Computed values

orthorhombic Ba$_{2}$AgGaSe$_{5}$ in Cmc2$_{1}$ | r²SCAN+rVV10 shifted to the HSE06 gap | calculated absorption onset energy minus bandgap 0.90 eV | direct absorption edge (α = 10 μm⁻¹) 2.83 eV | direct optical absorption coefficient α at λ = 589 nm 1.8 per μm | ideal PCE at 0.5 μm absorber thickness (direct transitions only) 17.4 %